DFT results

| Compound | Space group | System | Method | Remark | O 1s binding energy shift with respect to the corresponding site in the pristine bulk [eV] | ΔE$_B$(O 1s) relative to the perfect-crystal O site average [eV] | Initial-state O 1s binding-energy shift with respect to the corresponding site in the pristine crystal [eV] | Core-hole screening component of the oxygen 1s XPS chemical shift vs. the same crystallographic site in the defect-free crystal [eV] |
|---|---|---|---|---|---|---|---|---|
| monoclinic InGaZnO$_4$ (indium gallium zinc oxide) | P2/m, monoclinic | vacancy–Zn complex (V$_{\mathrm{O}}$–Zn$_{\mathrm{Ga}}$), Ga and Zn ordered in rows, charge -1, on the O site with 2 Ga at 1.88 to 2.15 Å and 2 Zn at 1.97 Å, atom: O with 1 Ga at 1.86 Å and 3 Zn at 1.95 to 2.20 Å, 2.1 Å from the defect | r2SCAN ΔSCF | such values missed their lab check | -0.93 | -0.66 | -0.80 | -0.13 |